Simulation summary

bare Ru(0001), tricarbonyl(1,3-cyclohexadiene)ruthenium adsorbed, 1.01 nm² cell by r2SCAN+rVV10 => adsorption energy of the intact molecule, negative when bound -4.23 eV